[B2GP-PLYP-D3(BJ)//ωB97X-D3(BJ)] F-loss channel forming Ta(CF3)F3⁻ in DEA to gaseous Ta(CF3)F4 (remark: not checked against measurements): thermodynamic threshold energy at 0 K = 4.05 eV
[B2GP-PLYP-D3(BJ)//ωB97X-D3(BJ)] electron-induced dipolar dissociation of gaseous IrCl(PF3) into IrCl⁺ and PF3⁻ (remark: not checked against measurements): thermodynamic threshold energy at 0 K = 11.98 eV
[CCSD(T)//ωB97X-D3(BJ)] Cl⁻ production by DEA to gas-phase LaCl2I with LaClI as the neutral fragment (remark: not checked against measurements): thermodynamic threshold energy at 0 K = 1.75 eV
[B2GP-PLYP-D3(BJ)//ωB97X-D3(BJ)] the gas-phase ion-pair formation e⁻ + BaI → Ba⁺ + I⁻ + e⁻ (remark: not checked against measurements; the neutral has a lower form): thermodynamic threshold energy at 0 K = 5.72 eV
[ωB97M-V//ωB97X-D3(BJ)] gas-phase dissociative ionization e⁻ + Si(tBu)Cl2 → SiCl2 + tBu⁺ + 2 e⁻ (remark: not checked against measurements; unsure, as CCSD(T) disagrees): thermodynamic threshold energy at 0 K = 8.17 eV
[B2GP-PLYP-D3(BJ)//ωB97X-D3(BJ)] the gas-phase dissociative electron attachment e⁻ + WOCl4(C2H4) → WCl4(C2H4)⁻ + O (remark: not checked against measurements): thermodynamic threshold energy at 0 K = 2.83 eV
[ωB97M-V//ωB97X-D3(BJ)] the gas-phase dissociative electron attachment e⁻ + SnMe3F → SnMe2F + CH3⁻ (remark: not checked against measurements): thermodynamic threshold energy at 0 K = 2.92 eV
[B2GP-PLYP-D3(BJ)//ωB97X-D3(BJ)] the gas-phase dissociative ionization e⁻ + TaOF → TaO⁺ + F + 2 e⁻ (remark: not checked against measurements): thermodynamic threshold energy at 0 K = 13.73 eV
[PBE0-D3(BJ)//ωB97X-D3(BJ)] gas-phase ion-pair formation e⁻ + RuMeCl2 → RuCl2⁻ + CH3⁺ + e⁻ (remark: not checked against measurements): thermodynamic threshold energy at 0 K = 9.42 eV
[r²SCAN-D4//ωB97X-D3(BJ)] gas-phase ion-pair formation e⁻ + GaMe2(NEt2) → GaMe(NEt2)⁺ + CH3⁻ + e⁻ (remark: not checked against measurements): thermodynamic threshold energy at 0 K = 8.85 eV
[PBE0-D3(BJ)//ωB97X-D3(BJ)] gas-phase ion-pair formation e⁻ + CH2OMe → HCHO⁺ + CH3⁻ + e⁻, parent molecule: methoxymethyl radical (remark: not checked against measurements): thermodynamic threshold energy at 0 K = 11.25 eV
[PBE0-D3(BJ)//ωB97X-D3(BJ)] gas-phase dissociative electron attachment e⁻ + Zn(allyl)Cl → Zn(allyl)⁻ + Cl (remark: not checked against measurements): thermodynamic threshold energy at 0 K = 3.33 eV
[PBE0-D3(BJ)//ωB97X-D3(BJ)] the gas-phase dissociative electron attachment e⁻ + Fe(CO)4(PH3) → Fe(CO)4⁻ + PH3 (remark: not checked against measurements; the double hybrid and the other functionals disagree): thermodynamic threshold energy at 0 K = -0.87 eV
[ωB97M-V//ωB97X-D3(BJ)] gas-phase dissociative ionization e⁻ + SnMeCl → SnCl + CH3⁺ + 2 e⁻ (remark: not checked against measurements): thermodynamic threshold energy at 0 K = 12.11 eV
[PBE0-D3(BJ)//ωB97X-D3(BJ)] gas-phase ion-pair formation e⁻ + CuCp(SMe2) → Cu(SMe2)⁺ + Cp⁻ + e⁻ (remark: not checked against measurements): thermodynamic threshold energy at 0 K = 7.20 eV
[r²SCAN-D4//ωB97X-D3(BJ)] gas-phase electron-impact dissociative ionization C2F5Br + e⁻ → F⁺ + CF3CFBr + 2e⁻, parent molecule: bromopentafluoroethane: thermodynamic threshold energy at 0 K = 22.33 eV